{"formula": "Ti substituting for Si at the coincidence interface of C54 TiSi2(001) with Si-terminated 3C-SiC(111)", "case": "interfacial area of 0.59 nm² per antisite, 3:7 surface-cell matching, rotated 10.7°, strains of 1.6% and 1% applied to SiC, a the shortest and c the longest lattice axis", "xc": "r2SCAN", "remark": "not checked against measurements; an idealized interface, with no sites tried inside the SiC", "free-surface segregation energy from a substitutional site in bulk TiSi2 (negative if bound) (antisite atom on the TiSi2 fracture surface) [eV]": -1.67}